Simulation summary

rhombohedral Cr$_3$Fe$_2$MgO$_8$ (R$\bar{3}$m) / r²SCAN / highest magnetic moment on any atom 3.47 Bohr magnetons / magnetic energy difference ΔE = E$_{other}$ − E$_{FM}$ (lowest-energy other order) -123 meV per magnetic atom
antifluorite dimagnesium germanide / r²SCAN / D$_{calc}$ 3.14 g/cm^3 / signed distance to the hull of all other phases (positive above) -101 meV per atom / cohesive energy per atom 2.79 eV per atom [measured: density = 3.09 g/cm³ (cubic)]
CrNi3B4 (Pm) / r²SCAN / formation energy -0.28 eV per atom
monoclinic MoNbLaRbO$_6$ (C2/m) / a learned potential, on a structure that the potential relaxed and DFT didn't / V$_{MLIP}$ (MLIP-relaxed geometry, not DFT-relaxed) 13.08 Å³ per atom / MLIP formation energy (MLIP-relaxed structure, no DFT relaxation) -2.771 eV per atom / MLIP energy above competing phases (MLIP-relaxed structure, no DFT relaxation) 74 meV per atom